Simulation summary

With DD-PBE0 on HSE06 geometries, we obtain for a nearest-neighbor In_Ga–Zn_Ga pair in gallium nitride (GaN) (charge 0, spin 1/2, about Cs symmetry, nucleus: Ga with 4 N at 1.93 to 1.96 Å, 1.95 Å from the atom with the most spin, mean of 2 alike) a ⁶⁹Ga quadrupolar coupling constant CQ of 10.8 MHz and a net spin within the atom's Voronoi cell of -0.003 electrons.